a-InZnO (In:Zn = 1:2), Zn atom (bonded to 4 O; 2.98 Å from the defect) at an O vacancy (charge +2; the missing O was bonded to 1 In and 3 Zn; nearest metals Zn at 1.9 Å, Zn at 2.3 Å, In at 2.3 Å, Zn at 2.6 Å and Zn at 2.9 Å) by LAK on r²SCAN geometries (remark: such values missed their lab check; a learned potential made the glass) → ⁶⁷Zn C_Q -18.3 MHz
amorphous Ga-Zn oxide (Ga:Zn = 1:2), Zn atom (bonded to 3 O and 1 H; to 4 O without the defect; 1.65 Å from the defect) at an O vacancy holding one H (charge -1; as H on metal; the missing O was bonded to 1 Ga and 3 Zn; nearest metals Ga at 1.7 Å, Zn at 1.9 Å, Zn at 2.1 Å, Zn at 2.3 Å and Ga at 3.5 Å) by HSE06 on r²SCAN geometries (remark: such values missed their lab check; a learned potential made the glass; metals trap two of the electrons, and in HSE06 such forms are almost never as stable as charge +1) → ⁶⁷Zn C_Q 14.4 MHz
a-InZnO (In:Zn = 1:5), Zn atom (bonded to 4 O; 3.91 Å from the defect) at an O vacancy holding two H (charge +2; as one H on metal and a hydroxyl; the missing O was bonded to 4 Zn; nearest metals Zn at 1.7 Å, Zn at 2.0 Å, Zn at 2.2 Å, Zn at 2.6 Å and In at 3.1 Å) by LAK on r²SCAN geometries (remark: such values missed their lab check; a learned potential made the glass; includes a lasting rearrangement of the glass) → ⁶⁷Zn C_Q -13.6 MHz
amorphous In-Ga-Zn oxide (In:Ga:Zn = 1:3:6), Zn atom (bonded to 4 O; 2.21 Å from the defect) at an O vacancy (charge +2; the missing O was bonded to 1 In and 3 Zn; nearest metals Zn at 2.2 Å, Zn at 2.2 Å, Zn at 2.3 Å, In at 2.4 Å and Zn at 3.0 Å) by LAK on r²SCAN geometries (remark: such values missed their lab check; a learned potential made the glass; includes a lasting rearrangement of the glass) → ⁶⁷Zn C_Q 26.9 MHz
a-InZnO (In:Zn = 1:3), Zn atom (bonded to 3 O; to 4 O without the defect; 2.02 Å from the defect) at an O vacancy holding one H (charge -1; as H on metal; the missing O was bonded to 3 In and 1 Zn; nearest metals Zn at 1.8 Å, In at 1.9 Å, Zn at 2.0 Å, In at 2.8 Å and In at 3.7 Å) by HSE06 on r²SCAN geometries (remark: such values missed their lab check; a learned potential made the glass; it may ionize in a larger cell; metals trap two of the electrons, and in HSE06 such forms are almost never as stable as charge +1; includes a lasting rearrangement of the glass) → ⁶⁷Zn C_Q 20.9 MHz
underdense amorphous InGaZnO4 of density 5.53 g/cm³, Zn atom (bonded to 5 O; 2.88 Å from the defect) at two interstitial H from a split H2 (charge 0; as one H on metal and a hydroxyl; the metals nearest to either H are Zn at 1.6 Å, Ga at 2.4 Å, Zn at 2.5 Å, Ga at 2.6 Å and Zn at 2.7 Å) by r2SCAN (remark: such values missed their lab check; a learned potential made the glass; the sign means little, as η is near 1) → ⁶⁷Zn C_Q 17.1 MHz, EFG asymmetry parameter η 0.99
amorphous multicomponent oxide with In, Ga and Zn cations in a mole ratio of 2:3:1, Zn atom (bonded to 4 O; 3.52 Å from the defect) at an O vacancy (charge 0; the missing O was bonded to 2 In and 2 Ga; nearest metals Ga at 1.6 Å, In at 2.0 Å, In at 2.2 Å, Ga at 2.2 Å and Zn at 3.5 Å) by r2SCAN (remark: such values missed their lab check; a learned potential made the glass) → ⁶⁷Zn C_Q 28.6 MHz, EFG asymmetry parameter η 0.73
amorphous In-Zn oxide (In:Zn = 2:1), Zn atom (bonded to 5 O; 3.06 Å from the defect) at interstitial H (charge -1; as a hydroxyl; nearest metals Zn at 2.5 Å, In at 2.5 Å, Zn at 2.5 Å, In at 2.9 Å and Zn at 3.1 Å) by HSE06 on r²SCAN geometries (remark: such values missed their lab check; a learned potential made the glass; it may ionize in a larger cell; metals trap two of the electrons, and in HSE06 such forms are almost never as stable as charge +1) → ⁶⁷Zn C_Q -17.8 MHz
a-GaZnO (Ga:Zn = 1:5), Zn atom (bonded to 4 O at 1.94 to 2.03 Å) (the higher in coupling of 2 such), undefected host, quenched structure no. 5 by HSE06 on r²SCAN geometries (remark: such values missed their lab check; a learned potential made the glass) → ⁶⁷Zn C_Q 24.2 MHz
amorphous In-Ga-Zn oxide (In:Ga:Zn = 3:1:1), Zn atom (bonded to 4 O; 3.61 Å from the defect) (the lower in coupling of 2 such) at an O vacancy holding two H (charge +2; as one H on metal and a hydroxyl; the missing O was bonded to 3 In and 1 Zn; nearest metals In at 2.1 Å, In at 2.2 Å, Zn at 2.7 Å, In at 2.7 Å and Zn at 2.9 Å) by LAK on r²SCAN geometries (remark: such values missed their lab check; a learned potential made the glass) → ⁶⁷Zn C_Q -32.5 MHz
amorphous multicomponent oxide with In, Ga and Zn cations in a mole ratio of 2:1:3, Zn atom (bonded to 4 O; 2.65 Å from the defect) at interstitial H (charge +1; as a hydroxyl; nearest metals Zn at 2.4 Å, In at 2.5 Å, Zn at 2.7 Å, In at 2.7 Å and Ga at 3.0 Å) by LAK on r²SCAN geometries (remark: such values missed their lab check; a learned potential made the glass; includes a lasting rearrangement of the glass) → ⁶⁷Zn C_Q 22.7 MHz
a-GaZnO (Ga:Zn = 1:1), Zn atom (bonded to 4 O at 1.91 to 2.04 Å), undefected host, quenched structure no. 6 by HSE06 on r²SCAN geometries (remark: such values missed their lab check; a learned potential made the glass) → ⁶⁷Zn C_Q -17.4 MHz
amorphous multicomponent oxide with In, Ga and Zn cations in a mole ratio of 2:1:2, Zn atom (bonded to 4 O; to 5 O without the defect; 3.37 Å from the defect) at an O vacancy (charge +2; the missing O was bonded to 2 In, 1 Ga and 1 Zn; nearest metals Ga at 1.6 Å, Zn at 2.1 Å, In at 2.6 Å, In at 2.8 Å and Zn at 3.4 Å) by HSE06 on r²SCAN geometries (remark: such values missed their lab check; a learned potential made the glass) → ⁶⁷Zn C_Q 29.0 MHz
amorphous Ga-Zn oxide (Ga:Zn = 2:1), Zn atom (bonded to 4 O; 3.13 Å from the defect) at interstitial H (charge +1; as a hydroxyl; nearest metals Ga at 2.4 Å, Ga at 2.4 Å, Ga at 2.6 Å, Ga at 2.9 Å and Ga at 2.9 Å) by HSE06 on r²SCAN geometries (remark: such values missed their lab check; a learned potential made the glass; includes a lasting rearrangement of the glass) → ⁶⁷Zn C_Q -37.3 MHz
amorphous multicomponent oxide with In, Ga and Zn cations in a mole ratio of 1:1:4, Zn atom (bonded to 5 O; 2.66 Å from the defect) at interstitial H (charge +1; as a hydroxyl; nearest metals Zn at 2.4 Å, Zn at 2.5 Å, Zn at 2.5 Å, Zn at 2.7 Å and In at 3.2 Å) by LAK on r²SCAN geometries (remark: such values missed their lab check; a learned potential made the glass) → ⁶⁷Zn C_Q -15.3 MHz
a-InZnO (In:Zn = 1:1), Zn atom (bonded to 4 O at 1.87 to 2.11 Å), undefected host, quenched structure no. 7 by r2SCAN (remark: such values missed their lab check; a learned potential made the glass) → ⁶⁷Zn C_Q 36.0 MHz, EFG asymmetry parameter η 0.63
amorphous multicomponent oxide with In, Ga and Zn cations in a mole ratio of 1:2:1, Zn atom (bonded to 4 O at 1.93 to 1.97 Å), undefected host, quenched structure no. 6 by r2SCAN (remark: such values missed their lab check; a learned potential made the glass) → ⁶⁷Zn C_Q 13.2 MHz, EFG asymmetry parameter η 0.56